Calculated properties

According to DFT (r2SCAN), HfNb$_5$N$_6$ [P$\bar{6}$m2, No. 187] has an ab-plane electron-phonon resistivity at room temperature of 27.12 micro-ohm cm, a c-axis electron-phonon resistivity at room temperature of 46.57 micro-ohm cm, a λ$_{ep}$ of 0.241 and an electron MFP at room temperature of 10.59 nm.

At the HSE12 level, HgIn$_4$Sb$_4$S [R3m, No. 160] shows a calculated bandgap of 0.4 eV.

At the DFT-PBEsol level, cubic Ca$_2$Sn (uniaxial strain ∥ [001]: +1%) shows an E$_{strain}$ of 0.614 meV atom⁻¹ and a tension-positive uniaxial stress of 0.602 GPa.

According to DFT (r2SCAN), SrYZn [P4/nmm, No. 129] has a ρλ figure of merit for c-axis transport of 55.64 10⁻¹⁶ Ω m².